Simulation summary

ordered Mg0.5Zn0.5O (Pmc2_1), neutral missing Mg atom, pure-element reservoirs, 32-atom supercell
functional: DFT (LDA)
remark: doubtful: it includes the strain energy of another functional's geometry
defect formation energy: 9.0 eV

MoN6TaW4 (P3m1), neutral missing N atom (site 3 of 6), pure-element reservoirs, 48-atom supercell
functional: MACE-MPA-0 (machine-learned potential)
defect formation energy: 1.1 eV

ordered TiPtCuIn0.5Al0.5 (P-4m2), neutral missing Cu atom, pure-element reservoirs, 32-atom supercell
functional: DFT-r2SCAN
defect formation energy: 0.0 eV

Pd6ZnZr (P4/mmm), neutral antisite Zn on the Pd sublattice (site 2 of 2), pure-element reservoirs, 32-atom supercell
functional: DFT-r2SCAN
defect formation energy: -0.5 eV

Ca3Cu2P4Zn2 (P-3m1), neutral interstitial H atom, pure-element reservoirs, 44-atom supercell
functional: r2SCAN+D4
remark: doubtful: it includes the strain energy of another functional's geometry
defect formation energy: 0.6 eV

CoCr4InSe8 (F-43m), neutral antisite Co on the Cr sublattice, pure-element reservoirs, 28-atom supercell
functional: N12
remark: doubtful: it includes the strain energy of another functional's geometry
defect formation energy: 0.4 eV

S5Se3TaW3 (Cm), neutral missing S atom (site 5 of 5), pure-element reservoirs, 24-atom supercell
functional: PET-OMat-S (machine-learned potential)
remark: doubtful: it includes the strain energy of another functional's geometry
defect formation energy: 3.2 eV

ordered CdSe0.625Te0.375 (P3m1), neutral missing Se atom (site 4 of 5), pure-element reservoirs, 48-atom supercell
functional: r2SCAN+rVV10
remark: doubtful: it includes the strain energy of another functional's geometry
defect formation energy: 3.4 eV

CoGe2Pt (P2_1/m), neutral missing Ge atom (6-fold site), pure-element reservoirs, 32-atom supercell
functional: DFT-HSE06
remark: doubtful: it includes the strain energy of another functional's geometry
defect formation energy: 3.5 eV

AlPdPt2Ti3Zn2 (Amm2), neutral missing Pt atom, pure-element reservoirs, 27-atom supercell
functional: DFT-PBEsol
defect formation energy: 3.9 eV

Ge3LaRu (I4mm), neutral missing La atom, pure-element reservoirs, 25-atom supercell
functional: DFT-HSE06
remark: doubtful: it includes the strain energy of another functional's geometry
defect formation energy: 5.5 eV

Si3TaTi2 (P2/m), neutral missing Si atom (next to 4 Si, 4 Ta and 4 Ti), pure-element reservoirs, 36-atom supercell
functional: DFT-r2SCAN
defect formation energy: 1.8 eV

GeS7Sb4 (P-3m1), neutral interstitial Ge, pure-element reservoirs, 36-atom supercell
functional: PET-OMat-S (machine-learned potential)
remark: doubtful: it includes the strain energy of another functional's geometry
defect formation energy: 1.4 eV

Ti5Ta5Si6 (Amm2), neutral Ti-on-Ta antisite (next to 5 Si, 6 Ta and 4 Ti), 32-atom cell, from the pure elements
functional: r2SCAN+SOC
defect formation energy: -0.2 eV

Ta2Mo4C3 (C2/m), neutral Mo interstitial, 27-atom cell, from the pure elements
functional: DFT-r2SCAN
remark: doubtful
defect formation energy: 7.8 eV

Ac2H4S (R-3m), neutral missing S atom, pure-element reservoirs, 49-atom supercell
functional: DFT-HSE06
remark: doubtful: it includes the strain energy of another functional's geometry
defect formation energy: 4.8 eV

PtRhSi2Y (P4/nmm), neutral missing Y atom, pure-element reservoirs, 40-atom supercell
functional: DFT-r2SCAN
defect formation energy: 4.4 eV

AuSbTe2 (Cmmm), neutral antisite Sb on the Te sublattice, pure-element reservoirs, 32-atom supercell
functional: DFT-PBEsol
remark: doubtful
defect formation energy: -0.1 eV

La5PSe4 (I4/mmm), neutral missing La atom (next to 1 P and 5 Se), pure-element reservoirs, 30-atom supercell
functional: r2SCAN+D3(BJ)-ATM
defect formation energy: 2.9 eV

Mn5Nb6Ru (Immm), neutral missing Nb atom (next to 7 Mn, 6 Nb and 1 Ru), pure-element reservoirs, 24-atom supercell
functional: DFT-r2SCAN
defect formation energy: 3.7 eV

Mg2CoZn3 (R-3m), neutral Mg-on-Zn antisite, 24-atom cell, from the pure elements
functional: SCAN
remark: doubtful: it includes the strain energy of another functional's geometry
defect formation energy: 0.6 eV

AlCSc2Zr (P4/mmm), neutral missing Zr atom, pure-element reservoirs, 30-atom supercell
functional: DFT (LDA)
remark: doubtful: it includes the strain energy of another functional's geometry
defect formation energy: 3.9 eV

Ag2CuS4Sn (I-4), neutral interstitial Sn, pure-element reservoirs, 32-atom supercell
functional: DFT-PBEsol
defect formation energy: 0.4 eV

FePd7 (Fm-3m), neutral antisite Fe on the Pd sublattice (next to 12 Pd), supercell of 32 atoms, under iron-rich conditions
functional: DFT-r2SCAN
defect formation energy: -1.0 eV

La5Mg4Sr (P4/mmm), neutral missing Mg atom (site 1 of 2), pure-element reservoirs, 40-atom supercell
functional: DFT-HSE06
remark: doubtful: it includes the strain energy of another functional's geometry
defect formation energy: 1.5 eV

Ir5Rh3 (Cmmm), neutral Rh vacancy (next to 8 Ir and 4 Rh), 32-atom cell, Ir-rich
functional: r2SCAN+SOC
remark: doubtful: it includes the strain energy of another functional's geometry
defect formation energy: 1.7 eV

C3MoSi2 (P6_3mc), neutral missing C atom (next to 3 Mo and 1 Si), pure-element reservoirs, 48-atom supercell
functional: DFT-r2SCAN
defect formation energy: 1.0 eV

ordered Sn0.1875Ge0.4375Si0.375 (Cm), neutral missing Sn atom (site 3 of 3), pure-element reservoirs, 32-atom supercell
functional: PET-MAD-S 1.6 (machine-learned potential)
defect formation energy: 1.6 eV

AgAl7Pt5Ru2 (Cm), neutral missing Ru atom (site 1 of 2), pure-element reservoirs, 45-atom supercell
functional: DFT-HSE06
remark: doubtful: it includes the strain energy of another functional's geometry
defect formation energy: 1.0 eV

O4Rb2Te (I4/mmm), neutral interstitial H atom, pure-element reservoirs, 35-atom supercell
functional: MS-B86bl
remark: doubtful: it includes the strain energy of another functional's geometry
defect formation energy: 0.3 eV

SnGe5 (P3m1), neutral Ge-on-Sn antisite (site 1 of 2), 48-atom cell, Sn-rich
functional: DFT-PBEsol
defect formation energy: -0.2 eV

RuIrO4 (Cmmm), neutral O vacancy (next to 2 Ir and 1 Ru), 24-atom cell, from the pure elements
functional: N12
defect formation energy: 3.4 eV